First-principles data

ordered Co₂Si₀.₇₅Ge₀.₂₅ (#6) | SevenNet-l3i5 (machine-learned potential) | cell volume per atom: 11 A^3/atom
Sr2NH (Fd-3m) | PET-OMAD-S (machine-learned potential) | cell volume per atom: 19 A^3/atom
Na2HOBr (P21/m) | HSE | cell volume per atom: 17 A^3/atom
Nb₂WGe₂ (#127) | GGA-PBEsol | cell volume per atom: 16 A^3/atom
CdHgSiSe₄ (#82) | GGA-PBEsol | cell volume per atom: 25 A^3/atom
YSc3GeBiTe2 (Pm) | r²SCAN | cell volume per atom: 26 A^3/atom
NpS₂ (#129) | GGA-PBEsol | cell volume per atom: 18 A^3/atom
PtAgGa₂ (#26) | GGA-PBEsol | cell volume per atom: 16 A^3/atom